DFT results

Calculations on H4CuO2Br2 in #12 with DFT (PBEsol) (remark: not the ground state) yield a mean Cu-site bond distance (CN = 2) of 1.910 Å. Calculations on CuAlS2 in C2 with DFT (PBEsol) yield a mean Cu-site bond distance (CN = 2) of 2.136 Å.